DFT results

Calculations on GdGa$_{4}$ (space group Imma, No. 74) with r2SCAN yield a total magnetic moment per atom of 0.00 Bohr magnetons per atom.